Computed values

La2NbIr4Ge3 [P-4m2] | r2SCAN | EFG asymmetry parameter η at the La site 0.15